Calculated properties

formula, space group, system, functional, remark, result
rhombohedral Bi2Te3, R-3m, holes, HSE06+SOC, -, Seebeck coefficient at 900 K (doping 1e+18 per cm³) 10 μV/K
wolframite-type magnesium tungsten oxide, -, -, DFT-r2SCAN, -, electron polaron mass 7.5 m_e
LaIrGe, P63/mmc, -, DFT-r2SCAN, -, field gradient Vzz (Ir) 28.1 ×10²¹ V/m²; field gradient's asymmetry (Ir) 0.00
HfMo2O8, P-31c, "Nb on Hf's site, site 4f at 1/3 2/3 0.03", r2SCAN+rVV10 with HSE06 band edges, -, transition level below conduction band (+1/0) 1.00 eV; transition level below conduction band (0/-1) 0.37 eV
CuCd2GaSe4, I-42m, holes, HSE06+SOC, -, Seebeck coefficient at 600 K (doping 1e+18 per cm³) 636 μV/K; Seebeck coefficient at 600 K (doping 1e+19 per cm³) 438 μV/K; Seebeck coefficient at 600 K (doping 1e+20 per cm³) 249 μV/K; Seebeck coefficient at 600 K (doping 1e+21 per cm³) 108 μV/K
NaCuZrS3, Cmcm, -, r2SCAN+SOC, "The undoped crystal's own electrons and holes change the coefficient by 10 μV/K or more up to 10¹⁸ per cm³ at 600 K and up to 10¹⁹ at 900 K, and the second set's often at heavier doping and lower temperature too. Those values hang on the gap, and on giving electrons and holes the same relaxation time. r2SCAN usually makes a gap too narrow. HSE06 gives these bands a gap of 1.40 eV", undoped Seebeck coefficient (900 K) 3 μV/K
tetragonal ZnNaAs, No. 129, -, HSE06+SOC, -, "undoped conductivity over relaxation time (a, 600 K) 7.4e-05 ×10¹⁸ per Ω m s; undoped conductivity over relaxation time (a, 900 K) 0.0068 ×10¹⁸ per Ω m s; undoped conductivity over relaxation time (c, 600 K) 4.3e-05 ×10¹⁸ per Ω m s; undoped conductivity over relaxation time (c, 900 K) 0.0027 ×10¹⁸ per Ω m s"
alpha-TiY2O5, -, "aluminum-on-titanium substitution (Al_{Ti}), under the most favorable growth conditions for the defect", r2SCAN with HSE06 band edges, -, formation energy with Fermi level at valence band top (charge 0) 1.53 eV
rhombohedral BaBiO3, R-3, Cl on O's site, r2SCAN with HSE06 band edges, further charges may be stable, transition level above valence band (+1/-1) 0.71 eV; transition level below conduction band (+1/-1) 0.05 eV
ScZr2TiBi2, I4mm, -, r2SCAN+SOC, -, "orbital moments (spins along [110], Sc) 0.012 μB; orbital moments (spins along [110], Ti) -0.053 μB; orbital moments (spins along c, Ti) -0.028 μB"
tetragonal GaAu4Ge, No. 123, -, DFT-r2SCAN, -, field gradient Vzz (Au) -1.67 ×10²¹ V/m²; field gradient's asymmetry (Au) 0.69; quadrupole coupling size (Au) 22.1 MHz; highest NQR line (Au) 11.9 MHz
rhombohedral Ba7BiB6O18, No. 148, -, r2SCAN shifted to the HSE06 gap, -, refractive index at 589 nm (across c) 1.63; refractive index at 589 nm (along c) 1.55